Simulation summary

PtGe on Si(001) was studied in DFT-r2SCAN, where its interfacial energy equals 0.319 J/m².
Within r2SCAN+rVV10, Pd(111) on a PbWO4(101) (scheelite structure) substrate (remark: this method failed a lab check: a work of adhesion's change between two substrates) is found to have an interfacial work of separation of 0.850 J/m², an adhesion work (no more than twice the surface energy of the metal) of 0.852 J/m² and a contact angle θ of 123 deg.
R-3m CdCN2(01-12) on R-3m KErTe2(10-11) was studied in r2SCAN+rVV10, where its interfacial work of separation equals 0.388 J/m², its shortest distance across the interface equals 2.80 Å and its interface dipole potential equals 1.08 eV.
Within r2SCAN+rVV10, F-43m BeSe(110) on Fm-3m CaS(100) is found to have an interfacial work of separation of 0.296 J/m², a shortest distance across the interface of 2.12 Å and an interface dipole potential of 1.07 eV.
Within r2SCAN+rVV10, C2/m TaSb2(001) on F-43m ZnSe(100) (remark: this method failed a lab check: work of separation) is found to have an interfacial work of separation of 1.22 J/m².
Within r2SCAN+rVV10, Pa-3 PdSb2(100) on R-3 BaSnF6(11-20) is found to have a shortest distance across the interface of 2.89 Å and an interface dipole potential of -0.0726 eV.
Within r2SCAN+rVV10, Cmc2_1 Y3GaO6(110) on Pm-3m Sr3BiN(110) is found to have an interfacial work of separation of 1.31 J/m², a shortest distance across the interface of 2.56 Å and an interface dipole potential of -0.515 eV.
P3_121 BaZnO2(01-12) covered by F-43m BeTe(110) was studied in r2SCAN+rVV10 with HSE06 band edges, where its valence band lineup (film measured from the substrate) equals 1.93 eV and its conduction band lineup (film measured from the substrate) equals 0.336 eV.
Within HSE06+SOC, the GaP–GaAs heterointerface grown on GaAs0.25P0.75(110) is found to have a conduction band lineup (second layer measured from the first layer) of -0.127 eV, a valence band lineup (first layer measured from the second layer) of -0.680 eV, a calculated Eg(first layer) of 2.17 eV and a calculated Eg(second layer) of 1.36 eV.
Within DFT-r2SCAN, orthorhombic Zr2CuAl5 in Pbam is found to have a ρ of 4.77 g/cm³, a decomposition energy (negative if stable) of 1 meV/atom, an E_coh per atom of 4.68 eV per atom and a N(EF) of 0.26 per eV per atom.
Lu in contact with Si(111) was studied in DFT-r2SCAN, where its interfacial energy equals -1.78 J/m².
Zn(0001) on a LiCl(110) (rock salt structure) substrate was studied in r2SCAN+rVV10 with HSE06 band edges, where its barrier height ΦBn equals 3.83 eV.
the Zn0.375Cd0.625Se–Zn0.1875Cd0.25Mg0.5625S0.4375Se0.1875Te0.375 heterointerface grown on InP(001) was studied in HSE06+SOC, where its conduction band lineup (second layer measured from the first layer) equals 0.733 eV, its valence band lineup (first layer measured from the second layer) equals -0.114 eV, its calculated Eg(first layer) equals 1.62 eV and its calculated Eg(second layer) equals 2.24 eV.
Within r2SCAN+rVV10, P-3m1 Sc2C(0001) on C2/c Y2SiO5(20-1), lattice match 2 is found to have a shortest distance across the interface of 2.19 Å and an interface dipole potential of 1.74 eV.
Fm-3m Rh(110) deposited on P31c Si3N4(10-10) was studied in r2SCAN+rVV10 with HSE06 band edges (remark: this method failed a lab check: a barrier's change between two metals on one substrate), where its barrier height ΦBn equals 4.00 eV and its barrier height ΦBp equals 2.15 eV.
Within r2SCAN+rVV10 with HSE06 band edges, I4/mmm VNi3(101) deposited on P-4m2 AlInAs2(100) [zincblende (110)], lattice match 2 (remark: this method failed a lab check: a barrier's change between two metals on one substrate) is found to have a barrier height ΦBn of 0.588 eV and a barrier height ΦBp of 0.810 eV.
Within r2SCAN+rVV10, Cu(001) on a TiO2(101) (anatase structure) substrate (remark: this method failed a lab check: a work of adhesion's change between two substrates) is found to have an interfacial work of separation of 1.03 J/m², an adhesion work (no more than twice the surface energy of the metal) of 1.03 J/m² and a contact angle θ of 119 deg.
Within r2SCAN+rVV10 with HSE06 band edges, Fm-3m CrN(100) covered by Fm-3m Li3Sb(110) is found to have a valence band lineup (film measured from the substrate) of 0.936 eV and a conduction band lineup (film measured from the substrate) of 0.345 eV.
Within r2SCAN+rVV10, I41/amd Sn(110) on Pm-3m FeRh(110) is found to have an interfacial work of separation of 2.48 J/m², a shortest distance across the interface of 2.59 Å and a contact potential across the interface of -0.281 eV.
CoSi in contact with GaSb(110) was studied in r2SCAN with HSE06 band edges (remark: this method failed a lab check: a barrier's change between two contacts on one III–V crystal; this method failed a lab check: a barrier's change between two nitrides or other such compounds on Si or Ge), where its barrier height ΦBn equals 0.251 eV and its barrier height ΦBp equals 0.286 eV.
Within r2SCAN+rVV10 with HSE06 band edges, monolayer HfS2 stacked on monolayer ZrSeS is found to have a conduction band lineup (top layer measured from the bottom layer) of -0.00558 eV.
Within DFT-r2SCAN, Au in contact with CdSe(0001) is found to have an interfacial energy of 0.567 J/m².
The (01-15) face of rhombohedral Ba3La4O9 in R3 was studied in DFT-r2SCAN, where its surface energy per unit area equals 0.76 J/m².
Cmcm NiB(010) on I-42m Cu2CdGeTe4(001) was studied in r2SCAN+rVV10 with HSE06 band edges (remark: this method failed a lab check: a barrier's change between two metals on one substrate), where its barrier height ΦBn equals 0.200 eV and its barrier height ΦBp equals 0.326 eV.